- rhombohedral Rh3CrO6 (space group R-3, No. 148): DFT-r2SCAN free path beyond which half of the heat is carried at 300 K by the Boltzmann equation in r2SCAN 211.9 nm, share of the heat-carrying phonons' scattering that is by four-phonon collisions at 300 K by the Boltzmann equation in r2SCAN 2.0 %
- monteponite (CdO): DFT-r2SCAN free path beyond which half of the heat is carried at 300 K by the Boltzmann equation in r2SCAN 60.2 nm, share of the heat-carrying phonons' scattering that is by four-phonon collisions at 300 K by the Boltzmann equation in r2SCAN 22.1 %, rise in the lattice thermal conductivity in r2SCAN at 300 K with one isotope of each element 1.7 %
- orthorhombic Pt2SiS6 (space group Pnnm, No. 58): r2SCAN+rVV10 free path beyond which half of the heat is carried at 300 K by the Boltzmann equation in r2SCAN 44.5 nm, share of the heat-carrying phonons' scattering that is by four-phonon collisions at 300 K by the Boltzmann equation in r2SCAN 4.9 %
- monoclinic Co2ZnSe4 (space group C2/m, No. 12): r2SCAN+rVV10 free path beyond which half of the heat is carried at 300 K by the Boltzmann equation in r2SCAN 7.8 nm, share of the heat-carrying phonons' scattering that is by four-phonon collisions at 300 K by the Boltzmann equation in r2SCAN 12.0 %
- triclinic TiHf7O16 (space group P-1, No. 2): DFT-r2SCAN free path beyond which half of the heat is carried at 300 K by the Boltzmann equation in r2SCAN 42.7 nm, share of the heat-carrying phonons' scattering that is by four-phonon collisions at 300 K by the Boltzmann equation in r2SCAN 5.0 %, lattice thermal conductivity in its best direction at 300 K by the Boltzmann equation in r2SCAN 6.30 W/(m K)
- hexagonal MnSe (space group P63mc, No. 186): DFT-r2SCAN free path beyond which half of the heat is carried at 300 K by the Boltzmann equation in r2SCAN 94.2 nm, share of the heat-carrying phonons' scattering that is by four-phonon collisions at 300 K by the Boltzmann equation in r2SCAN 28.9 %